Computed values

crystal  case  functional  remark  transition-state Bader charge of the reacting F atom [e]
pristine Mo(110)  reaction MoF6 → MoF4* + F* + F* at a full inhibitor layer of (dimethylamino)trimethylsilane (bound by SiMe3(NMe2) → SiC5H14N* + ½ H2; 2.0 per nm²), surface cell area 1.54 nm²  r2SCAN+rVV10  other bonds change too; the inhibitors move aside, over an unknown barrier  -0.74